compound; symmetry; functional; mean density of states in a window of roughly ±0.2 eV centred on E_F [states/eV per atom]; ⟨v_F⟩ [10⁵ m/s]
TaMo2N; Cmmm; r²SCAN+rVV10; 0.566; 4.428